DFT results

ligand exchange [Bi(H2O)8]³⁺ + Cl⁻ → [BiCl(H2O)7]²⁺ + H2O in water
functional: r2SCAN-D4/SMD//B3LYP-D4 with 12 explicit outer waters
remark: the same calculation in ωB97M-V/SMD missed its lab check; the method's mean absolute error on like measurements is 1.9 log units
log10 of the binding constant at 25 °C: 0.5

the aqueous equilibrium [Ga(H2O)6]³⁺ + C3H2O4²⁻ ⇌ [Ga(C3H2O4)(H2O)4]⁺ + 2 H2O, ligand, in any protonation state: malonate
functional: PBE0-D3(BJ)/SMD//B3LYP-D4 with no outer waters
remark: the same calculation in ωB97M-V/SMD missed its lab check; the method's mean absolute error on like measurements is 8.8 log units
log10 of the binding constant at 25 °C: 25.2

formation of [Co(C2H3N3)(H2O)5]³⁺ from [Co(H2O)6]³⁺ and C2H3N3 in water with loss of H2O, ligand, in any protonation state: 1,2,4-triazole
functional: r2SCAN-D4/SMD//B3LYP-D4 with no outer waters
remark: the same calculation in ωB97M-V/SMD missed its lab check; the method's mean absolute error on like measurements is 8.8 log units
log10 of the binding constant at 25 °C: 7.9

the aqueous equilibrium [Co(C3H4N2)(H2O)5]²⁺ + C3H4N2 ⇌ [Co(C3H4N2)2(H2O)4]²⁺ + H2O, ligand, in any protonation state: imidazole
functional: ωB97M-V/SMD//B3LYP-D4 with 12 explicit outer waters
remark: this method missed its lab check; the method's mean absolute error on like measurements is 1.8 log units
log10 of the binding constant at 25 °C: 3.1
standard Gibbs energy of reaction at 25 °C: -17.5 kJ/mol

[Ni(H2O)6]²⁺ + C2H8N2 = [Ni(C2H8N2)(H2O)4]²⁺ + 2 H2O (aqueous), ligand, in any protonation state: ethylenediamine
functional: ωB97M-V/C-PCM//B3LYP-D4 with no outer waters
remark: the same calculation in ωB97M-V/SMD missed its lab check
log10 of the binding constant at 25 °C: 16.5

conversion of aqueous [Ni(H2O)6]²⁺ to [Ni(C2H4NO2)(H2O)4]⁺ with uptake of one C2H4NO2⁻ and loss of 2 H2O, ligand, in any protonation state: acetohydroxamate
functional: ωB97M-V/C-PCM//B3LYP-D4 with no outer waters
remark: the same calculation in ωB97M-V/SMD missed its lab check; a structure keeps a stray imaginary mode
log10 of the binding constant at 25 °C: 23.3

formation of [Zn(HO2)2(H2O)3] and 2 H2O from [Zn(HO2)(H2O)5]⁺ and HO2⁻ in aqueous solution, ligand, in any protonation state: peroxide
functional: PBE0-D3(BJ)/SMD//B3LYP-D4 with 12 explicit outer waters
remark: the same calculation in ωB97M-V/SMD missed its lab check; the method's mean absolute error on like measurements is 2.2 log units
log10 of the binding constant at 25 °C: 2.7

formation of [Cu(C2H4NO2)2]⁻ from [Cu(C2H4NO2)(H2O)] and C2H4NO2⁻ in aqueous solution with release of H2O, ligand, in any protonation state: glycinate
functional: ωB97M-V/SMD//B3LYP-D4 with 12 explicit outer waters
remark: this method missed its lab check; the method's mean absolute error on like measurements is 1.8 log units
log10 of the binding constant at 25 °C: 5.1
standard Gibbs energy of reaction at 25 °C: -29.1 kJ/mol

formation of [In(C2H3N3)(H2O)5]³⁺ from [In(H2O)6]³⁺ and C2H3N3 in water with loss of H2O, ligand, in any protonation state: 1,2,4-triazole
functional: DLPNO-CCSD(T)/CBS//B3LYP-D4 plus ωB97M-V/SMD solvation with no outer waters
remark: the same calculation in ωB97M-V/SMD missed its lab check; the method's mean absolute error on like measurements is 9.5 log units
log10 of the binding constant at 25 °C: 1.7

solution-phase equilibrium C2H2N3⁻ + [Ru(H2O)6]²⁺ ⇌ [Ru(C2H2N3)(H2O)5]⁺ + H2O (solvent: water), ligand, in any protonation state: 1,2,4-triazole
functional: ωB97M-V/C-PCM//B3LYP-D4 with no outer waters
remark: the same calculation in ωB97M-V/SMD missed its lab check
log10 of the binding constant at 25 °C: 17.9

aqueous complexation reaction [Cr(H2O)6]³⁺ + C6H4N3⁻ = [Cr(C6H5N3)(OH)(H2O)4]²⁺ + H2O, ligand, in any protonation state: benzotriazole
functional: r2SCAN-D4/SMD//B3LYP-D4 with 12 explicit outer waters
remark: the same calculation in ωB97M-V/SMD missed its lab check; the method's mean absolute error on like measurements is 1.9 log units
log10 of the binding constant at 25 °C: 5.4

the aqueous equilibrium [Pt(H2O)4]²⁺ + C2H4NO2⁻ ⇌ [Pt(C2H4NO2)(H2O)2]⁺ + 2 H2O, ligand, in any protonation state: glycinate
functional: ωB97M-V/SMD//B3LYP-D4 with 12 explicit outer waters plus a DLPNO-CCSD(T) correction found without them
remark: the same calculation in ωB97M-V/SMD missed its lab check; the method's mean absolute error on like measurements is 2.3 log units
log10 of the binding constant at 25 °C: 20.4

solution-phase equilibrium NO3⁻ + [Ru(NO3)(H2O)5]²⁺ ⇌ [Ru(NO3)2(H2O)4]⁺ + H2O (solvent: water), ligand, in any protonation state: nitrate
functional: r2SCAN-D4/SMD//B3LYP-D4 with no outer waters
remark: the same calculation in ωB97M-V/SMD missed its lab check; the method's mean absolute error on like measurements is 8.8 log units
log10 of the binding constant at 25 °C: 6.2

formation of [Ag(C5H7O2)(H2O)2] and 2 H2O from [Ag(H2O)4]⁺ and C5H7O2⁻ in aqueous solution, ligand, in any protonation state: acetylacetonate
functional: r2SCAN-D4/SMD//B3LYP-D4 with 12 explicit outer waters
remark: the same calculation in ωB97M-V/SMD missed its lab check; the method's mean absolute error on like measurements is 1.9 log units
log10 of the binding constant at 25 °C: 3.3

aqueous complexation reaction [Ru(H2O)6]³⁺ + CH3O3S⁻ = [Ru(CH3O3S)(H2O)5]²⁺ + H2O, ligand, in any protonation state: methanesulfonate
functional: LC-ωPBE-D3(BJ)/SMD//B3LYP-D4 with no outer waters
remark: the same calculation in ωB97M-V/SMD missed its lab check; the method's mean absolute error on like measurements is 8.8 log units
log10 of the binding constant at 25 °C: 6.3

the aqueous equilibrium [Au(H2O)2]⁺ + C2O4²⁻ ⇌ [Au(C2O4)(H2O)]⁻ + H2O, ligand, in any protonation state: oxalate
functional: r2SCAN-D4/SMD//B3LYP-D4 with 12 explicit outer waters
remark: the same calculation in ωB97M-V/SMD missed its lab check; the method's mean absolute error on like measurements is 1.9 log units
log10 of the binding constant at 25 °C: 4.2

formation of [Ru(C6H4O2)(H2O)4]⁺ from [Ru(H2O)6]³⁺ and C6H4O2²⁻ in aqueous solution with release of 2 H2O, ligand, in any protonation state: catecholate
functional: PBE0-D3(BJ)/SMD//B3LYP-D4 with 12 explicit outer waters
remark: the same calculation in ωB97M-V/SMD missed its lab check; the method's mean absolute error on like measurements is 2.2 log units
log10 of the binding constant at 25 °C: 23.0

formation of [Al(C4H5NO4)(H2O)3]⁺ from [Al(H2O)6]³⁺ and C4H5NO4²⁻ in aqueous solution with release of 3 H2O, ligand, in any protonation state: iminodiacetate
functional: r2SCAN-D4/SMD//B3LYP-D4 with 12 explicit outer waters
remark: the same calculation in ωB97M-V/SMD missed its lab check; the method's mean absolute error on like measurements is 1.9 log units; a structure keeps a stray imaginary mode
log10 of the binding constant at 25 °C: 13.2

substitution of Cl⁻ for H2O in [VOCl(H2O)4]⁺ to form [VOCl2(H2O)3] in aqueous solution
functional: r2SCAN-D4/SMD//B3LYP-D4 with no outer waters
remark: the same calculation in ωB97M-V/SMD missed its lab check; the method's mean absolute error on like measurements is 8.8 log units
log10 of the binding constant at 25 °C: 8.6

conversion of [Cu(H2O)4]⁺ plus C6H5N3 to [Cu(C6H5N3)(H2O)2]⁺ plus 2 H2O in aqueous medium, ligand, in any protonation state: benzotriazole
functional: DLPNO-CCSD(T)/CBS//B3LYP-D4 plus ωB97M-V/SMD solvation with no outer waters
remark: the same calculation in ωB97M-V/SMD missed its lab check; the method's mean absolute error on like measurements is 9.5 log units
log10 of the binding constant at 25 °C: 7.6

ligand exchange [Y(H2O)8]³⁺ + F⁻ → [YF(H2O)7]²⁺ + H2O in water
functional: PBE0-D3(BJ)/SMD//B3LYP-D4 with 12 explicit outer waters
remark: the same calculation in ωB97M-V/SMD missed its lab check; the method's mean absolute error on like measurements is 2.2 log units
log10 of the binding constant at 25 °C: 4.3

formation of [Cu(HS)(H2O)] and 3 H2O from [Cu(H2O)4]⁺ and HS⁻ in aqueous solution, ligand, in any protonation state: sulfide
functional: ωB97M-V/SMD//B3LYP-D4 with no outer waters
remark: this method missed its lab check; the method's mean absolute error on like measurements is 8.1 log units
log10 of the binding constant at 25 °C: 19.4
standard Gibbs energy of reaction at 25 °C: -110.9 kJ/mol

the aqueous equilibrium [Fe(CN)(H2O)5]²⁺ + CN⁻ ⇌ [Fe(CN)2(H2O)4]⁺ + H2O, ligand, in any protonation state: cyanide
functional: PBE0-D3(BJ)/SMD//B3LYP-D4 with no outer waters
remark: the same calculation in ωB97M-V/SMD missed its lab check; the method's mean absolute error on like measurements is 8.8 log units
log10 of the binding constant at 25 °C: 13.5

the aqueous equilibrium [Bi(H2O)8]³⁺ + C3H3N2⁻ ⇌ [Bi(C3H4N2)(OH)(H2O)4]²⁺ + 3 H2O, ligand, in any protonation state: pyrazole
functional: r2SCAN-D4/SMD//B3LYP-D4 with 12 explicit outer waters
remark: the same calculation in ωB97M-V/SMD missed its lab check; the method's mean absolute error on like measurements is 1.9 log units
log10 of the binding constant at 25 °C: 11.3

aqueous equilibrium [Co(HO2)2(H2O)3] + HO2⁻ ⇌ [Co(HO2)3(H2O)3]⁻, ligand, in any protonation state: peroxide
functional: ωB97M-V/SMD//B3LYP-D4 with no outer waters
remark: this method missed its lab check; the method's mean absolute error on like measurements is 8.1 log units
log10 of the binding constant at 25 °C: 6.1
standard Gibbs energy of reaction at 25 °C: -34.9 kJ/mol

formation of [Bi(NH3)6(H2O)2]³⁺ from [Bi(NH3)5(H2O)3]³⁺ and NH3 in water with loss of H2O
functional: ωB97M-V/SMD//B3LYP-D4 with 12 explicit outer waters
remark: this method missed its lab check; the method's mean absolute error on like measurements is 1.8 log units
log10 of the binding constant at 25 °C: 1.7
standard Gibbs energy of reaction at 25 °C: -9.7 kJ/mol

the aqueous equilibrium [Al(H2O)6]³⁺ + C5H7O2⁻ ⇌ [Al(C5H7O2)(H2O)4]²⁺ + 2 H2O, ligand, in any protonation state: acetylacetonate
functional: ωB97M-V/SMD//B3LYP-D4 with 12 explicit outer waters
remark: this method missed its lab check; the method's mean absolute error on like measurements is 1.8 log units
log10 of the binding constant at 25 °C: 14.0
standard Gibbs energy of reaction at 25 °C: -80.0 kJ/mol

the aqueous equilibrium [Y(H2O)8]³⁺ + C2H4O7P2⁴⁻ ⇌ [Y(C2H5O7P2)(OH)(H2O)6]⁻ + H2O, ligand, in any protonation state: 1-hydroxyethane-1,1-diphosphonate
functional: LC-ωPBE-D3(BJ)/SMD//B3LYP-D4 with no outer waters
remark: the same calculation in ωB97M-V/SMD missed its lab check; the method's mean absolute error on like measurements is 8.8 log units
log10 of the binding constant at 25 °C: 27.6

reaction of aqueous CuF2(H2O)4 with F⁻ to form CuF3(H2O)⁻ and 3 H2O
functional: PBE0-D3(BJ)/SMD//B3LYP-D4 with no outer waters
remark: the same calculation in ωB97M-V/SMD missed its lab check; the method's mean absolute error on like measurements is 8.8 log units
log10 of the binding constant at 25 °C: 12.3

solution-phase equilibrium HS⁻ + [Ni(H2O)6]²⁺ ⇌ [Ni(HS)(H2O)5]⁺ + H2O (solvent: water), ligand, in any protonation state: sulfide
functional: ωB97M-V/SMD//B3LYP-D4 with 12 explicit outer waters
remark: this method missed its lab check; the method's mean absolute error on like measurements is 1.8 log units
log10 of the binding constant at 25 °C: 4.6
standard Gibbs energy of reaction at 25 °C: -26.1 kJ/mol

reaction [Ni(C2O4)(H2O)4] + C2O4²⁻ ⇌ [Ni(C2O4)2(H2O)2]²⁻ + 2 H2O in aqueous solution, ligand, in any protonation state: oxalate
functional: ωB97M-V/C-PCM//B3LYP-D4 with no outer waters
remark: the same calculation in ωB97M-V/SMD missed its lab check
log10 of the binding constant at 25 °C: 14.3

conversion of [Cu(C2H3N3)(H2O)2]⁺ plus C2H3N3 to [Cu(C2H3N3)2]⁺ plus 2 H2O in aqueous medium, ligand, in any protonation state: 1,2,4-triazole
functional: PBE0-D3(BJ)/SMD//B3LYP-D4 with no outer waters
remark: the same calculation in ωB97M-V/SMD missed its lab check; the method's mean absolute error on like measurements is 8.8 log units
log10 of the binding constant at 25 °C: 5.6